Calculated properties

Calculations on a freestanding ZrO2 membrane with (-111) faces and 6 cation layers, derived from the monoclinic P21/c polymorph (bare, defects per 44 Å²: 1 Sr on Zr and 1 V_O, dopant position: middle layers) with r2SCAN on r2SCAN+rVV10 geometries (remark: not checked against measurements) yield a dopant formation energy with rock-salt SrO as source and monoclinic ZrO2 as sink of 1.479 eV per Sr and a size of the change in the vacuum-level discontinuity caused by doping of 0.03 eV.

Calculations on an isolated slab with 6 metal-atom layers built from bulk ferroelectric Pca21 Hf0.5Zr0.5O2 in the (001) orientation (polar axis c, Hf and Zr in alternate planes, 1×2 cell, with 2 × (OH⁻ added on the positive face and H⁺ added on the negative face), doped with 1 Sr for Hf and 1 O vacancy per 53 Å² cell, dopants in the outermost cation layer at the polarization's negative face) with one-shot HSE06 on r2SCAN+rVV10 orbitals and geometries (remark: not checked against measurements) yield a dopant formation energy with rock-salt SrO as source and monoclinic HfO2 as sink of -1.583 eV per Sr.